Simulation summary

amorphous In-Ga-Zn oxide (In:Ga:Zn = 1:3:6), metal with a share of the trapped electrons at an O vacancy holding one H (charge -1; with two electrons trapped on metals); HSE06 on r²SCAN geometries (remark: such values missed their lab check; a learned potential made the glass; most sites may ionize in a larger cell; some sites include a lasting rearrangement of the glass; most sites are probably less stable than at charge +1); average magnitude of C_Q(⁶⁷Zn) over 9 such Zn sites 29.7 MHz; smallest absolute ⁶⁷Zn quadrupole coupling constant C_Q among 9 sites occupied by Zn 9.5 MHz; largest absolute ⁶⁷Zn NQCC (C_Q) of 9 sites with Zn in that position 50.9 MHz; 1σ dispersion in the magnitude of C_Q (e²qQ/h) for ⁶⁷Zn over 9 zinc sites 14.7 MHz
reduced-density amorphous InGaZnO₄ (ρ = 4.75 g cm⁻³), nearest metal to an H on metal at an O vacancy holding one H (charge +1); r²SCAN (remark: such values missed their lab check; a learned potential made the glass); average magnitude of C_Q(⁶⁷Zn) over 4 such Zn sites 24.1 MHz; smallest absolute ⁶⁷Zn quadrupole coupling constant C_Q among 4 sites occupied by Zn 19.3 MHz; largest absolute ⁶⁷Zn NQCC (C_Q) of 4 sites with Zn in that position 30.8 MHz; 1σ dispersion in the magnitude of C_Q (e²qQ/h) for ⁶⁷Zn over 4 zinc sites 5.3 MHz
In-Zn-O in the amorphous phase (In:Zn at. ratio 1:5), nearest metal to an H on metal at an O vacancy holding one H (charge +1); LAK on r²SCAN geometries (remark: such values missed their lab check; a learned potential made the glass; some sites include a lasting rearrangement of the glass); average magnitude of C_Q(⁶⁷Zn) over 5 such Zn sites 15.4 MHz; smallest absolute ⁶⁷Zn quadrupole coupling constant C_Q among 5 sites occupied by Zn 10.6 MHz; largest absolute ⁶⁷Zn NQCC (C_Q) of 5 sites with Zn in that position 19.1 MHz; 1σ dispersion in the magnitude of C_Q (e²qQ/h) for ⁶⁷Zn over 5 zinc sites 3.4 MHz
non-crystalline In–Ga–Zn oxide with [In]:[Ga]:[Zn] = 3:1:2, nearest metal to an H on metal at interstitial H (charge -1); LAK on r²SCAN geometries (remark: such values missed their lab check; a learned potential made the glass; some sites aren't minima in HSE06; some sites include a lasting rearrangement of the glass; most sites probably have a lower form); average magnitude of C_Q(⁶⁷Zn) over 10 such Zn sites 14.1 MHz; smallest absolute ⁶⁷Zn quadrupole coupling constant C_Q among 10 sites occupied by Zn 10.3 MHz; largest absolute ⁶⁷Zn NQCC (C_Q) of 10 sites with Zn in that position 24.6 MHz; 1σ dispersion in the magnitude of C_Q (e²qQ/h) for ⁶⁷Zn over 10 zinc sites 4.2 MHz; size of the quadrupole coupling C_Q of ⁶⁷Zn (mean over the 4 sites where it's bonded to 3 O and 1 H) 13.1 MHz; size of the quadrupole coupling C_Q of ⁶⁷Zn (mean over the 6 sites where it's bonded to 4 O and 1 H) 14.8 MHz
non-crystalline In–Ga–Zn oxide with [In]:[Ga]:[Zn] = 2:1:1, nearest metal to an H on metal at an O vacancy holding one H (charge -1; with two electrons trapped on metals); LAK on r²SCAN geometries (remark: such values missed their lab check; a learned potential made the glass; most sites may ionize in a larger cell; some sites include a lasting rearrangement of the glass; most sites are probably less stable than at charge +1); average magnitude of C_Q(⁶⁷Zn) over 6 such Zn sites 16.7 MHz; smallest absolute ⁶⁷Zn quadrupole coupling constant C_Q among 6 sites occupied by Zn 6.5 MHz; largest absolute ⁶⁷Zn NQCC (C_Q) of 6 sites with Zn in that position 24.7 MHz; 1σ dispersion in the magnitude of C_Q (e²qQ/h) for ⁶⁷Zn over 6 zinc sites 6.1 MHz
Ga-Zn-O in the amorphous phase (Ga:Zn at. ratio 1:5), metal with a share of the trapped electrons at an O vacancy (charge 0); r²SCAN (remark: such values missed their lab check; a learned potential made the glass); average magnitude of C_Q(⁶⁷Zn) over 10 such Zn sites 24.6 MHz; smallest absolute ⁶⁷Zn quadrupole coupling constant C_Q among 10 sites occupied by Zn 11.1 MHz; largest absolute ⁶⁷Zn NQCC (C_Q) of 10 sites with Zn in that position 40.0 MHz; 1σ dispersion in the magnitude of C_Q (e²qQ/h) for ⁶⁷Zn over 10 zinc sites 10.5 MHz; size of the quadrupole coupling C_Q of ⁶⁷Zn (mean over the 3 sites where it's bonded to 2 O) 38.3 MHz; size of the quadrupole coupling C_Q of ⁶⁷Zn (mean over the 7 sites where it's bonded to 3 O) 18.7 MHz
non-crystalline In–Ga–Zn oxide with [In]:[Ga]:[Zn] = 3:1:1, nearest metal to an H on metal at interstitial H (charge -1); HSE06 on r²SCAN geometries (remark: such values missed their lab check; a learned potential made the glass; some sites include a lasting rearrangement of the glass; most sites probably have a lower form); average magnitude of C_Q(⁶⁷Zn) over 4 such Zn sites 16.9 MHz; smallest absolute ⁶⁷Zn quadrupole coupling constant C_Q among 4 sites occupied by Zn 12.6 MHz; largest absolute ⁶⁷Zn NQCC (C_Q) of 4 sites with Zn in that position 21.9 MHz; 1σ dispersion in the magnitude of C_Q (e²qQ/h) for ⁶⁷Zn over 4 zinc sites 4.4 MHz
amorphous In-Zn oxide (In:Zn = 1:1), nearest metal to an H on metal at an O vacancy holding one H (charge +1); LAK on r²SCAN geometries (remark: such values missed their lab check; a learned potential made the glass; some sites include a lasting rearrangement of the glass); average magnitude of C_Q(⁶⁷Zn) over 6 such Zn sites 21.6 MHz; smallest absolute ⁶⁷Zn quadrupole coupling constant C_Q among 6 sites occupied by Zn 10.6 MHz; largest absolute ⁶⁷Zn NQCC (C_Q) of 6 sites with Zn in that position 31.9 MHz; 1σ dispersion in the magnitude of C_Q (e²qQ/h) for ⁶⁷Zn over 6 zinc sites 7.6 MHz
amorphous In-Ga-Zn oxide (In:Ga:Zn = 5:1:3), metal with a share of the trapped electrons at an O vacancy (charge 0); HSE06 on r²SCAN geometries (remark: such values missed their lab check; a learned potential made the glass; some sites may ionize in a larger cell); average magnitude of C_Q(⁶⁷Zn) over 5 such Zn sites 24.3 MHz; smallest absolute ⁶⁷Zn quadrupole coupling constant C_Q among 5 sites occupied by Zn 10.7 MHz; largest absolute ⁶⁷Zn NQCC (C_Q) of 5 sites with Zn in that position 31.4 MHz; 1σ dispersion in the magnitude of C_Q (e²qQ/h) for ⁶⁷Zn over 5 zinc sites 8.7 MHz
non-crystalline In–Ga–Zn oxide with [In]:[Ga]:[Zn] = 1:2:1, metal with a share of the trapped electrons at interstitial H (charge -1; with two electrons trapped on metals); HSE06 on r²SCAN geometries (remark: such values missed their lab check; a learned potential made the glass; some sites may ionize in a larger cell; some sites include a lasting rearrangement of the glass; most sites are probably less stable than at charge +1); average magnitude of C_Q(⁶⁷Zn) over 4 such Zn sites 23.6 MHz; smallest absolute ⁶⁷Zn quadrupole coupling constant C_Q among 4 sites occupied by Zn 14.6 MHz; largest absolute ⁶⁷Zn NQCC (C_Q) of 4 sites with Zn in that position 28.6 MHz; 1σ dispersion in the magnitude of C_Q (e²qQ/h) for ⁶⁷Zn over 4 zinc sites 6.2 MHz